Computed values

Crystal  Symmetry  Functional  Result
ZrNbSnC  P-3m1  DFT (r2SCAN)  ρλ product along the least favorable axis 46.8 ×10⁻¹⁶ Ω m²
Cu2In2TeS3  C2  DFT (r2SCAN)  Cu–S nearest-neighbor distance 2.31 angstrom; In–S nearest-neighbor distance 2.50 angstrom; Cu–Te nearest-neighbor distance 2.59 angstrom
BaSnSb  P-6m2  r²SCAN+rVV10  wavelength of the reflectance dip 700 nm; reflectance at the dip 40 %
Mg2Co5PtB2  P4/mbm, #127  DFT (r2SCAN)  formation energy per atom -0.1 eV per atom
NdSb2  Cmce, #64  r²SCAN+rVV10  imaginary part of the interband dielectric function at 0.5 eV 42; imaginary part of the interband dielectric function at 0.75 eV 26; imaginary part of the interband dielectric function at 1 eV 22; imaginary part of the interband dielectric function at 1.25 eV 18; imaginary part of the interband dielectric function at 1.5 eV 14; imaginary part of the interband dielectric function at 2 eV 11
Rb4AgPu3O12  I4/m, #87  r²SCAN+U  average QTAIM atomic volume of Rb 22.8 Å3; average QTAIM atomic volume of Ag 18.4 Å3; average QTAIM atomic volume of Pu 13.6 Å3; average QTAIM atomic volume of O 14.4 Å3
ZnInAsSe  R3m  r²SCAN+rVV10  Zn 3d PDOS per atom integrated over occupied states 10; band center ε_3d − E_VBM of occupied Zn states -7.04 eV; In 5s PDOS per atom integrated over occupied states 1.0; band center ε_5s − E_VBM of occupied In states -6.11 eV; In 5p PDOS per atom integrated over occupied states 1.7; As 4s PDOS per atom integrated over occupied states 1.5
TlPdInCl6  P312, #149  r²SCAN+rVV10  formation energy per atom -1.1 eV per atom
C19H12BrN  P-1  r²SCAN+rVV10  calculated band gap E_g 2.8 eV
Mg2ZrZn  P4mm, #99  DFT (r2SCAN)  g(E_F) 0.49 per eV per atom
Ca2Pt2Si  C2/c, #15  DFT (r2SCAN)  imaginary part of the interband dielectric function at 3 eV 9.9; imaginary part of the interband dielectric function at 5 eV 7.4
Ce5UN6  C2/m  DFT (r2SCAN)  calculated E_gap with SO coupling 0.00 eV